Computed values

Formula, System, Functional, Remark, Result
"H-covered Si(100) at 10.2 H atoms/nm², starting from the clean p(2×2) buckled-dimer surface", "reaction 1/2 H2(g) → H(surface), 1.18 nm² cell", HSE06//r²SCAN+rVV10, "r2SCAN+rVV10 missed its lab check on metals; a rebuilt layer, which a real surface needn't reach", "cumulative average reaction energy up to this coverage, starting from zero -0.75 eV; mean energy of reaction for raising the coverage from 8.5 per nm² to this value -0.10 eV"
amorphous hydrogenated silicon carbonitride (a-SiCN:H) containing 21 at.% hydrogen (Si₄₆N₃₂C₂₆H₂₈ model), "reaction Si-N + H2O → Si-OH + H-N of one molecule with one Si-N bond, at one 1.79 Å bond picked as typical, with the attacked Si bonded to 3 N and 1 C, and the leaving N to 3 Si at angles of 116° and 120° to the bond", rev-vdW-DF2 on r²SCAN+rVV10 geometries, the same calculation in r2SCAN+rVV10 missed its lab check on reaction energies; the glass is a bond-switching model; this glass's gap and easiest reactions may be those of defects; the attacked bond doesn't fully break, product-state energy with the free molecule plus empty glass as the zero of energy (negative = more stable) 0.51 eV
"Y-Nb co-doped m-HfO₂ (P21/c), 6.25 cat% Y and 6.25 cat% Nb", "clamped to the polar phase's (001) plane at -2% biaxial strain, in its own lowest orientation, one quasi-random Hf28Y2Nb2O64 cell", r2SCAN, not checked against measurements, "pseudocubic short-axis length 4.942 Å; pseudocubic lattice parameter bpc, with apc ≤ bpc ≤ cpc 5.152 Å; maximum pseudocubic lattice parameter 5.373 Å"
splitting of adsorbed SiF₄ into adsorbed SiF₃ and one F adatom on the Si-terminated (112) face of tetragonal MoSi₂ precovered with fluorine at an areal density of 14.5 atoms/nm², 1.24 nm² cell, harmonic transition-state theory on RPBE//rev-vdW-DF2, "the layer has a lower arrangement that the search missed; the surface itself rearranges; counts from the reactant's rearranged layer; the top may be too high, as its layer is in a higher form than the reactant's; may include a further rebuilding of the surface; only an estimate, as no saddle converged", "log10 of the probability of reaction per impinging gas molecule at 300 °C, provided the layer does not block it -42.3"